{"compound": "Pt8La2B", "space_group": "Amm2", "method": "r2SCAN", "intraband plasma frequency [eV]": 3.20, "vF,rms [×10⁵ m/s]": 4.70, "resistivity–mean free path product (ρλ) [×10⁻¹⁶ Ω m²]": 24.4, "minimum plasma energy ħω_p [eV]": 2.44, "maximum plasma energy ħω_p [eV]": 4.15, "ρ × λ (best axis) [×10⁻¹⁶ Ω m²]": 15.2}